## Rb2SrCd2S4 in C2/m, -1% biaxial strain in the (001) plane
r²SCAN results
static k value: 9.4

## Au-Pd compound Au$_3$Pd$_2$ in I4/mmm, No. 139
EAM (force field) results
volume per atom: 16.1 Å³/atom

## Ir-Ag-Cu compound IrAgCu$_3$ in Cm, No. 8, biaxially strained by +3.6% in the (001) plane
HSE12s results
remark: doubtful: the k-mesh, or the interpolation on it, may be too coarse
electronic DOS in a window of about ±0.2 eV centered on the Fermi energy: 0.446 states/eV per atom

## NaBiZr$_2$O$_6$ (sodium bismuth zirconium oxide) in Imm2, No. 44
r²SCAN+D3(BJ)-ATM results
calculated band gap: 3.49 eV

## GdSnC (gadolinium tin carbide) in P4/nmm, No. 129
PBEsol results
mass per unit volume: 7.695 g/cm3
mean nearest-neighbour (NN) spacing: 2.572 Å
cell length a: 3.851 Å
c: 8.379 Å
⟨d$_{NN}$⟩ (C site, 4-fold coordination): 2.313 Å

## ZnTe in P3m1
HSE06 results
calculated minimum direct band gap: 2.177 eV
measured: ZnTe (sphalerite, F-43m): band gap = 2.25 eV (at Γ)

## YWN$_3$ (yttrium tungsten nitride) in Pm, No. 6, biaxially strained by -1.2% in the (001) plane
PBEsol results
calculated minimum direct band gap: 0.592 eV

## CoPdNi2In in P3m1
SCAN results
electronic DOS in a window of about ±0.2 eV centered on the Fermi energy: 0.714 states/eV per atom
spin polarization near E$_F$: -51.26 %
maximum site-projected spin moment: 2.043 μ_B

## BaMgGaSn2 in I-4m2
LDA results
volume per atom: 27.1 Å³/atom

## TeS in P6$_3$/mmc, No. 194
r²SCAN results
volume per atom: 23.1 Å³/atom

## MgCu$_2$GeSe$_4$ in I$\bar{4}$2m, No. 121, uniaxial strain ∥ [001]: -3%
evGW0@r²SCAN results
calculated minimum direct band gap: 1.007 eV

## Ag$_2$Cu$_2$TiS$_4$ (silver copper titanium sulfide) in I$\bar{4}$2m, No. 121
PBEsol results
remark: doubtful
m$_e$*: 0.87 mₑ